Computed values

[DFT-r2SCAN] RbZnAs in P6̄m2: formation energy = -0.57 eV per atom
[DFT-r2SCAN] Li₂Sc₃O₅ in C2/m: formation energy = -3.21 eV per atom
[DFT (LDA)] Cs₂UZrO₆ in Fm3̄m: formation energy = -3.07 eV per atom
[r²SCAN+rVV10] ScICl4 in C2/c: formation energy = -1.72 eV per atom
[DFT-r2SCAN] Ta3AlC2 in P63/mmc: formation energy = -0.65 eV per atom
[DFT-r2SCAN] stannite Ag₂ZnGeS₄: formation energy = -0.46 eV per atom [experiment: Ag2ZnGeS4 (phase not stated): formation enthalpy = -448.9 kJ/mol, or -0.5816 eV/atom (298.15 K, from equilibrium with GeS, Ge and ZnS, extrapolated from about 500 K, EMF of galvanic cells)]
[DFT-r2SCAN] Li₂PdGa in F4̄3m: formation energy = -0.54 eV per atom
[r²SCAN+rVV10] AlSb in F-43m: formation energy = -0.24 eV per atom [experiment: formation enthalpy = -50.2 kJ/mol, or -0.26 eV/atom (cubic, 298 K)]
[r²SCAN+D4] Hg₂AsBr in Pmma: formation energy = -0.26 eV per atom
[DFT-r2SCAN] YbAg₂Si₂ in I4/mmm: formation energy = -0.35 eV per atom
[DFT-r2SCAN] CuIn₂ in Cmce: formation energy = -0.06 eV per atom
[r²SCAN+rVV10] Li₂InBr₃ in Cmcm: formation energy = -1.36 eV per atom
[r²SCAN+rVV10] In₂Al₂Si₃O₁₀ in Fdd2: formation energy = -2.72 eV per atom
[DFT-r2SCAN] CaCoO3 in Imma: formation energy = -1.95 eV per atom
[DFT-r2SCAN] Ru₃Be in Cmcm: formation energy = -0.06 eV per atom
[r²SCAN+rVV10] ScI₂Cl in C2/m: formation energy = -1.77 eV per atom
[DFT-r2SCAN] MgRuSb in F-43m: formation energy = -0.16 eV per atom
[DFT-r2SCAN] Li₄WO₅ in I4: formation energy = -2.36 eV per atom
[DFT-HSE06] Cs₂CaGeF₆ in Fm3̄m: formation energy = -2.94 eV per atom
[r²SCAN+rVV10] NaCa₃N in P6₃/mmc: formation energy = -0.51 eV per atom
[DFT-PBEsol] ThS in P63/mmc: formation energy = -1.84 eV per atom [experiment: ThS (Fm-3m): formation enthalpy = -94.5 kcal/mol (single crystal, 298 K)]
[DFT-r2SCAN] MoPd3Cu2H in Pmm2: formation energy = -0.03 eV per atom
[r²SCAN+rVV10] Ca₃Sn₂Se₅ in R3̄m: formation energy = -1.55 eV per atom
[r²SCAN+rVV10] BaCuGe in P6₃/mmc: formation energy = -0.41 eV per atom
[r²SCAN+rVV10] RaZrS₃ in I4/mcm: formation energy = -2.13 eV per atom
[DFT-r2SCAN] Ba₅Cu₄₂P₁₀ in P4/mmm: formation energy = -0.27 eV per atom
[r²SCAN+rVV10] LaICl₂ in P2₁/m: formation energy = -2.51 eV per atom
[r²SCAN+rVV10] TaV₄Ru₃ in Im3̄m: formation energy = -0.31 eV per atom
[r²SCAN+rVV10] Zn₂GeSiSb₄ in I4̄: formation energy = -0.01 eV per atom
[DFT-r2SCAN] Ruddlesden–Popper Sr3Ti2O7 in I4/mmm: formation energy = -3.40 eV per atom
[DFT-r2SCAN] Sc₂ZrTe₃ in P6₃/mmc: formation energy = -1.08 eV per atom
[r²SCAN+rVV10] Pb₂Ge₇Te₉ in P31m: formation energy = -0.12 eV per atom